{"compound": "pristine monoclinic HfO2(001)", "system": "F atom (bonded to Mo; F-Mo 1.84 Å) of intact adsorbed MoF6, coverage = 0.95/nm2", "method": "r²SCAN+rVV10", "remark": "the surface is metastable, as it has a lower form; partly dissociated, with a bond stretched by over 18%; at best metastable, as a reacted form is lower; a bond of the surface opens", "Δz above the uppermost heavy atom of the adsorbate-free surface [Å]": 2.8}
{"compound": "Pd diffusion along the Σ7 (21-30)[0001] symmetric tilt grain boundary in hcp Ru", "method": "PBEsol", "remark": "the same calculation in r2SCAN missed its lab check", "migration energy of the Pd–vacancy pair on Ru sites along [0001] [eV]": 1.95, "migration energy of the Pd–vacancy pair on Ru sites along [4-510] [eV]": 2.88, "Pd interstitial(cy) migration barrier along [0001] [eV]": 2.00}
{"compound": "InAl3P4", "space_group": "P-43m", "system": "Ta in an interstitial position, ordered alloy", "method": "r²SCAN with HSE06 band edges", "remark": "a lower state may be missing; such peaks were too low in GaN", "vertical emission energy for radiative hole capture by the +1 state [eV]": 1.08}
{"compound": "zinc-blende ZnS(110), one H2S per top Zn site, one third split into SH and H", "system": "reaction S-H* + Si2Cl6 → S-Si(SiCl3)Cl2* + HCl (first ligand exchange; SiCl3 = trichlorosilyl), slab model with a 1.22 nm² lateral cell", "method": "transition-state theory on rev-vdW-DF2//r²SCAN+rVV10", "remark": "r2SCAN+rVV10 missed its lab check on barriers; the reference surface relaxed to a lower form", "log10 of the reaction rate per free site in s⁻¹ from the gas at 1 Torr and 100 °C": -4.0, "log10 of the reaction rate per free site in s⁻¹ from the gas at 1 Torr and 200 °C": -3.3, "log10 of the reaction rate per free site in s⁻¹ from the gas at 1 Torr and 300 °C": -2.9, "log10 of the reaction rate per free site in s⁻¹ from the gas at 1 Torr and 400 °C": -2.5, "log10 of the rate coefficient in s⁻¹ for crossing the barrier out of the adsorbed state at 100 °C": 3.4, "log10 of the rate coefficient in s⁻¹ for crossing the barrier out of the adsorbed state at 200 °C": 5.1}
{"compound": "zinc-blende BP", "space_group": "F-43m", "system": "Mn on B's site", "method": "r2SCAN", "net atomic charge of Mn from Bader analysis, defect charge state 0 [e]": 0.51, "net atomic charge of Mn from Bader analysis, defect charge state -1 [e]": 0.45}
{"compound": "the aqueous oxidation of the Ge-Si bond of GeH(OH)2-SiH3 (a cluster model of SiGe) by H2O2 with F⁻", "system": "3 further explicit waters, etchant at 1 mol/L, its parts already together, multistep oxidation", "method": "r²SCAN-D4/SMD//B3LYP-D4", "remark": "this method missed its lab check", "Gibbs energy of the fifth transition state relative to the separated reactants (Ge-O forms, O-O breaks and 2 H transfers, 25 °C) [kJ/mol]": 35.5, "relative free energy of the product complex (PC) at 25 °C, with the sum of the isolated reactants set to zero [kJ/mol]": -450.5}
{"compound": "amorphous In-Ga-Zn oxide (In:Ga:Zn = 1:1:2)", "system": "In atom (neighbours O at 2.02, 2.03, 2.09 and 2.13 Å; nearest metal Zn at 3.19 Å; 5.48 Å from the defect) at an O vacancy with one H 3.4 Å away (charge 0; as H on metal; the missing O was bonded to 1 Ga and 3 Zn; the metals nearest to the vacant site are Zn at 1.8 Å, Ga at 1.8 Å, Zn at 2.9 Å, Zn at 3.4 Å and Zn at 3.4 Å)", "method": "LAK on r²SCAN geometries", "remark": "not checked against measurements; a learned potential made the glass; the isotropic part lacks core polarization; this form is never the stable one in HSE06", "isotropic hyperfine constant A_iso of ¹¹⁵In [MHz]": 38.4, "¹¹⁵In hyperfine interaction along the principal axis of weakest coupling [MHz]": 36.4, "intermediate-magnitude principal value of the ¹¹⁵In hyperfine tensor [MHz]": 36.7, "largest-magnitude eigenvalue of the In-115 hyperfine matrix [MHz]": 42.1}
{"compound": "amorphous multicomponent oxide with In, Ga and Zn cations in a mole ratio of 5:1:6", "system": "O atom (bonded to 2 In and 1 Ga; 3.44 Å from the defect) at interstitial H (charge -1; as a hydroxyl; nearest metals Zn at 2.5 Å, Zn at 2.6 Å, Ga at 2.7 Å, In at 2.7 Å and In at 2.8 Å)", "method": "HSE06 on r²SCAN geometries", "remark": "such values missed their lab check; a learned potential made the glass; it may ionize in a larger cell; metals trap two of the electrons, and in HSE06 such forms are almost never as stable as charge +1; includes a lasting rearrangement of the glass", "nuclear quadrupole coupling constant C_Q of ¹⁷O [MHz]": 5.00}
{"compound": "non-crystalline In-Ga oxide of metal composition In:Ga = 2:1", "system": "In atom (bonded to 5 O; 3.61 Å from the defect) at an O vacancy holding one H (charge -1; as H on metal; the missing O was bonded to 2 In and 1 Ga; nearest metals Ga at 1.9 Å, In at 2.2 Å, In at 2.3 Å, In at 3.0 Å and In at 3.6 Å)", "method": "r2SCAN", "remark": "such values missed their lab check, which had only other elements; a learned potential made the glass; it may ionize in a larger cell; metals trap two of the electrons, and in HSE06 such forms are almost never as stable as charge +1; includes a lasting rearrangement of the glass", "C_Q(¹¹⁵In) [MHz]": -158, "electric field gradient asymmetry parameter": 0.87}
{"compound": "non-crystalline Ga-Zn oxide of metal composition Ga:Zn = 1:1", "system": "Ga atom (bonded to 5 O; 2.61 Å from the defect) at interstitial H (charge -1; as a hydroxyl; nearest metals Zn at 2.6 Å, Ga at 2.6 Å, Zn at 2.7 Å, Zn at 2.8 Å and Ga at 2.9 Å)", "method": "LAK on r²SCAN geometries", "remark": "such values missed their lab check; a learned potential made the glass; metals trap two of the electrons", "gallium-71 quadrupolar coupling C_Q [MHz]": -12.4}
{"compound": "lone V atom on a free-standing 1H-MoS2 sheet, one layer thick, with Re substituting for one Mo", "system": "in its adsorbed configuration", "method": "r²SCAN+rVV10", "q_Bader(V) [e]": 1.09, "Hirshfeld atomic spin moment, V [μ_B]": 2.92, "spin moment of the whole cell (N↑ − N↓) [μ_B]": 4, "d_min(V–S) [Å]": 2.26, "d_min(V–Re) [Å]": 2.77}
{"compound": "amorphous In-Zn oxide (In:Zn = 1:2)", "system": "Zn atom (bonded to 4 O at 1.93 to 2.13 Å), defect-free, quenched sample 5", "method": "r2SCAN", "remark": "such values missed their lab check; a learned potential made the glass", "QCC C_Q for Zn-67 [MHz]": 24.8, "electric field gradient asymmetry parameter": 0.15}
{"compound": "a-Al2O3/a-In3GaZn2O8 stack", "system": "O vacancy (charge +2; 0.6 Å into the amorphous In3GaZn2O8 from the interface; nearest its centre are O at 2.0 Å, Al at 2.0 Å and In at 2.3 Å) in a stack", "method": "PBEsol on HSE06 geometries", "remark": "atoms' shifts narrowly missed their lab check; one small model of the interface; includes a wider rearrangement of the stack; atoms move off their sites", "initial-state O 1s BE shift due to the defect for the atom with the lower of 2 distinct values 3.0 Å from its center [eV]": 0.35, "defect-induced initial-state O 1s binding-energy shift for one atom 3.0 Å from the defect center (higher-valued of 2 site types at that distance) [eV]": 0.68, "defect-induced Ga 2p core-level binding-energy shift without final-state effects, for an individual atom 3.0 Å from the defect centre [eV]": 0.17, "defect-induced Al 2p core-level binding-energy shift without final-state effects, for an individual atom 3.0 Å from the defect centre [eV]": 1.06, "defect-induced Al 2p core-level binding-energy shift without final-state effects, for an individual atom 3.1 Å from the defect centre [eV]": 1.32, "defect-induced O 1s core-level binding-energy shift without final-state effects, for an individual atom 3.2 Å from the defect centre [eV]": 0.81}
{"compound": "perovskite cell of 8 SrTiO3 units with co-substitution of 4 Sr by Ba and 4 Ti by Hf", "system": "one SQS realization, cell and ions fully relaxed at 0 GPa, Cc, axes a_pc ≤ b_pc ≤ c_pc", "method": "LDA", "remark": "the same calculation in PBEsol on the r2SCAN+rVV10 structure missed its lab check", "ion-clamped dielectric constant in the a direction": 5.25, "ε^∞_bb": 5.23, "ε_∞ (E ∥ c)": 5.23}
{"compound": "amorphous In-Ga oxide (In:Ga = 1:2)", "system": "Ga atom (bonded to 5 O; to 4 O without the defect; 2.35 Å from the defect) at interstitial H (charge -1; as a hydroxyl; nearest metals Ga at 2.4 Å, Ga at 2.6 Å, In at 2.7 Å, Ga at 2.9 Å and In at 2.9 Å)", "method": "r2SCAN", "remark": "such values missed their lab check; a learned potential made the glass; metals trap two of the electrons, and in HSE06 such forms are almost never as stable as charge +1; includes a lasting rearrangement of the glass", "gallium-71 quadrupolar coupling C_Q [MHz]": 18.8, "electric field gradient asymmetry parameter": 0.54}
{"compound": "reaction Ta(NH2)Cp2* → Ta(NH2)(Cp)* + (Cp)* on N-terminated ε-TaN(10-11)", "method": "harmonic transition-state theory on rev-vdW-DF2", "remark": "this method missed its lab check on barriers", "lg(k_fwd/s⁻¹) at 200 °C": 11.0, "lg(k_fwd/s⁻¹) at 300 °C": 11.5, "lg(k_fwd/s⁻¹) at 400 °C": 11.7, "log10 of the reverse reaction rate per site in s⁻¹ at unit coverages and 300 °C": 1.9}
{"compound": "3C-silicon carbide", "space_group": "F-43m", "system": "W replacing Si, 3C polytype, charge 0, spin 1, about Td symmetry, nucleus: W with 4 C at 2.03 Å, part of the defect and with the most spin", "method": "r²SCAN on HSE06 geometries", "remark": "transition-metal guests' couplings missed their lab check; the orbital term is left out, and may be large; the isotropic part lacks core polarization; in a test radical the isotropic part was over 25% off the all-electron value", "axial part b of the tungsten-183 hyperfine interaction (A∥ = a_iso + 2b) [MHz]": 0.00}
{"compound": "attack of aqueous F⁻ on the oxide of SiGe (modeled by the Ge(OH)F2-OSiH3 cluster) with rupture of the Ge–O bond", "system": "plus 3 explicit H2O, etchant conc. 1 M, proceeding associatively", "method": "ωB97M-V/SMD//B3LYP-D4", "remark": "this method missed its lab check", "electronic energy of INT3 (adduct) relative to the separated reactants [kJ/mol]": -85.4, "electronic energy of TS4 (H transfer) relative to the separated reactants [kJ/mol]": -86.8, "electronic energy of the adduct formed as the fourth intermediate, taking the reactants at infinite separation as zero [kJ/mol]": -106.6, "electronic energy of the fifth saddle point (breaking of the germanium–oxygen bond) measured from the separated-reactant limit [kJ/mol]": -98.8, "electronic energy of the product complex relative to the isolated reactants [kJ/mol]": -111.5}
{"compound": "amorphous Al2O3 surface with an OH density of 7.2 nm⁻²", "system": "reaction O-H* + TiCl4 → O-TiCl3* + HCl (first ligand exchange), slab model with a 1.11 nm² lateral cell", "method": "rev-vdW-DF2//r²SCAN+rVV10", "remark": "r2SCAN+rVV10 missed its lab check on barriers; a lower path may exist; one patch of a glass that a learned potential made; other bonds change too", "energy barrier measured from the adsorbed state [eV]": 0.55, "energy of the transition state above the separated reactants [eV]": -0.73, "ΔE‡_rev (adsorbed products) [eV]": 0.31, "overall kinetic barrier for reaction and desorption (largest cumulative climb between any state and a later one) [eV]": 0.55}
{"compound": "quartz-type germanium oxide", "system": "N replacing O paired with P replacing Ge, charge 0, atom: Ge with 1 N at 1.76 Å and 3 O at 1.77 to 1.78 Å, 1.8 Å from the defect", "method": "HSE06 ΔSCF on r²SCAN geometries", "remark": "such values missed their lab check", "Ge 2p core-electron binding energy shift (ΔCEBE) relative to the pristine lattice [eV]": -0.65}
{"compound": "HfSiO4", "space_group": "I41/amd", "system": "Y on Hf's site next to a vacancy of O, charge -1, atom: Hf with 7 O at 2.09 to 2.26 Å, 2.3 Å from the defect", "method": "r²SCAN ΔSCF", "remark": "such values missed their lab check, which had only other elements; the frozen core may make Hf's shifts 10 to 20% too large", "Hf 4f core-electron binding energy shift (ΔCEBE) relative to the pristine lattice [eV]": -0.66, "initial-state component of the hafnium 4f XPS chemical shift, referenced to the defect-free host [eV]": -0.40, "final-state contribution to the Hf 4f core-level shift relative to the perfect crystal [eV]": -0.26}
{"compound": "BN", "space_group": "F-43m", "system": "Ti on B's site, charge 0, spin 1/2, about D2d symmetry, nucleus: B with 4 N at 1.52 to 1.58 Å, 2.62 Å from the atom with the most spin, mean of 8 alike", "method": "r²SCAN on HSE06 geometries", "C_Q(¹¹B) [MHz]": 0.41, "Voronoi spin population of the atom [electrons]": 0.008}
{"compound": "reaction SiCH3* → CH3* + Si* on Co/Si-terminated CoSi(100) precovered with 6.8 N per nm²", "system": "slab area 1.17 × 10⁻¹⁴ cm² per cell", "method": "optB88-vdW//rev-vdW-DF2", "remark": "the same calculation in rev-vdW-DF2 missed its lab check on clean surfaces' barriers; the surface itself rearranges; the layer rearranges into a lower form than its reference; the layer has a lower arrangement that the search missed; counts from the reactant's rearranged layer; may include a further rebuilding of the surface", "transition-state energy relative to the adsorbed reactant [eV]": 1.09}
{"compound": "wurtzite zinc(II) oxide", "system": "Tc replacing Zn, charge +3, spin 1, about C3v symmetry, nucleus: Zn with 4 O at 1.95 to 2.09 Å, 3.45 Å from the atom with the most spin, mean of 3 alike", "method": "r²SCAN on HSE06 geometries", "quadrupole coupling constant of ⁶⁷Zn [MHz]": 16.7, "Voronoi spin population of the atom [electrons]": 0.008}